crystal & case & method & remark & result \\
\hline
TiN (100), bare & inhibitor layer of pinacolborane (bound by HBpin → HBpin*), in-plane cell area 1.78 nm² & optB88-vdW//r2SCAN+rVV10 & r2SCAN+rVV10 missed its lab check on layers' densities and losses; its electronic state is in doubt & reaction energy per added molecule (from 0 to 0.6 per nm²) -1.54 eV \\
bare tantalum(110) & inhibitor layer of butanethiol (bound by BuSH → C4H9S* + ½ H2), in-plane cell area 1.23 nm² & optB88-vdW//r2SCAN+rVV10 & r2SCAN+rVV10 missed its lab check on layers' densities and losses & reaction energy per added molecule (from 0 to 0.8 per nm²) -3.21 eV \\
a-HfO$_2$ with a surface OH coverage of 6.7 per nm² & inhibitor layer of dichlorodimethylsilane (bound by SiMe2Cl2 + H* → SiC2H6Cl* + HCl), in-plane cell area 1.19 nm² & ωB97M-V//r2SCAN+rVV10 & r2SCAN+rVV10 missed its lab check on layers' densities and losses; one patch of a glass that a learned potential made & reaction energy per added molecule (from 0 to 0.8 per nm²) -0.70 eV \\
uncovered t-W$_2$N(001), β-Mo$_2$N prototype & inhibitor layer of (dimethylamino)trimethylsilane (bound by SiMe3(NMe2) → SiC5H14N* + ½ H2), in-plane cell area 1.46 nm² & r2SCAN+rVV10 & this method missed its lab check on layers' densities and losses; the slab has a lower form & reaction energy per added molecule (from 0 to 0.7 per nm²) -2.17 eV \\
bare tungsten(110) & inhibitor layer of pinacolborane (bound by HBpin → BC6H12O2* + ½ H2), in-plane cell area 1.48 nm² & r2SCAN+rVV10 & this method missed its lab check on layers' densities and losses & reaction energy per added molecule (from 0 to 0.7 per nm²) -1.47 eV \\
GaN(0001) with 75% of the surface Ga atoms bearing OH and 25% bearing H$_2$O & inhibitor layer of butanethiol (bound by BuSH + OH* → C4H9S* + H2O), in-plane cell area 1.05 nm² & optB88-vdW//r2SCAN+rVV10 & r2SCAN+rVV10 missed its lab check on layers' densities and losses; the slab has a lower form; this layer may not form & reaction energy per added molecule (from 0 to 1 per nm²) -0.33 eV \\
bare iridium(111) & inhibitor layer of butanethiol (bound by BuSH → C4H9S* + ½ H2), in-plane cell area 1.59 nm² & optB88-vdW//r2SCAN+rVV10 & r2SCAN+rVV10 missed its lab check on layers' densities and losses & reaction energy per added molecule (from 0 to 0.6 per nm²) -1.95 eV \\
bare CoSi2(111), ending in a Si-Co-Si trilayer & inhibitor layer of aniline (bound by aniline → C6H6N* + H*), 1.10 nm² cell & r2SCAN+rVV10 & this method missed its lab check on layers' densities and losses & reaction energy per added molecule (from 0 to 0.9 per nm²) -1.84 eV \\